DFT results

amorphous (SiO2)0.75(ZrO2)0.16(MgO)0.09 by r2SCAN+rVV10 (remark: a learned potential made the glass) -> density 2.745 g/cm³, Young's modulus 70.682 GPa, mean coordination of the cations 4.298, mean bond length 1.753 Å, formation energy -3.046 eV/atom
amorphous Co80P20 by DFT (r2SCAN) (remark: a learned potential made the glass) -> density 8.12 g/cm³
amorphous Si0.94Ti0.06O1.66N0.23 by a learned potential -> density 2.348 g/cm³, number density 69.190 atoms/nm³, mean coordination of the cations 4.017
amorphous Ga87Sn13 oxide by r2SCAN+rVV10 (remark: a learned potential made the glass) -> density 5.51 g/cm³
amorphous Co63Nb20Ta10Fe7 (at.%) by DFT (r2SCAN) (remark: a learned potential made the glass; some cells are partly ordered) -> density 9.95 g/cm³
amorphous Si62Mg38 oxynitride with 55% N by r2SCAN+rVV10 (remark: a learned potential made the glass) -> density 2.91 g/cm³
melt-quenched amorphous Si-Al-O-N (cation ratio Si:Al = 52:48, N/(N+O) = 0.22) by a learned potential -> density 2.709 g/cm³, number density 80.749 atoms/nm³, mean coordination of the cations 4.139
amorphous Si0.75Ba0.15Al0.1O1.4N0.27 by r2SCAN+rVV10 (remark: a learned potential made the glass; the cells have voids) -> density 3.06 g/cm³
amorphous Ge31Sb23Te21Se25 (at.%) by r2SCAN+rVV10 (remark: a learned potential made the glass) -> density 5.39 g/cm³
amorphous Al0.57Y0.23Si0.2O1.37N0.15 by r2SCAN+rVV10 (remark: a learned potential made the glass) -> density 3.565 g/cm³, Young's modulus 126.547 GPa, mean coordination of the cations 4.775, mean bond length 1.945 Å, formation energy -3.118 eV/atom
amorphous Ge17Te33Se50 (at.%) by r2SCAN+rVV10 (remark: a learned potential made the glass) -> density 4.79 g/cm³
amorphous (In2O3)0.379(ZnO)0.331(ZrO2)0.29 by r2SCAN+rVV10 (remark: a learned potential made the glass) -> density 6.23 g/cm³
amorphous Sb8P13S79 (at.%) by r2SCAN+rVV10 (remark: a learned potential made the glass) -> density 2.39 g/cm³
amorphous Si35Te65 (at.%) by r2SCAN+rVV10 (remark: a learned potential made the glass) -> density 4.37 g/cm³
amorphous Si19As22S59 (at.%) by a learned potential -> density 2.232 g/cm³, number density 32.994 atoms/nm³, mean coordination 2.612
amorphous Si0.49La0.46Y0.05O1.12N0.42 by a learned potential -> density 4.780 g/cm³, number density 68.980 atoms/nm³, mean coordination of the cations 5.594